First-principles data

amorphous InGaZnO4 of low density (5.53 g/cm³), Ga atom (bonded to 4 O at 1.82 to 1.94 Å), defect-free, quenched sample 2 by LAK on r²SCAN geometries (remark: such values missed their lab check; a learned potential made the glass) → ⁷¹Ga quadrupolar coupling constant C_Q 17.7 MHz